| formula | system | theory | remark | ¹⁷O quadrupolar coupling constant C_Q [MHz] |
|---|---|---|---|---|
| a-InGaZnO4 cooled at a rate of 270 × 10¹² K/s | O atom (bonded to 1 In and 2 Zn; 3.54 Å from the defect) at interstitial H (charge -1; as a hydroxyl; nearest metals Zn at 2.5 Å, Ga at 2.6 Å, Zn at 2.6 Å, Ga at 2.8 Å and In at 2.8 Å) | HSE06 on r2SCAN geometries | such values missed their lab check; a learned potential made the glass; it may ionize in a larger cell; metals trap two of the electrons, and in HSE06 such forms are almost never as stable as charge +1 | 5.29 |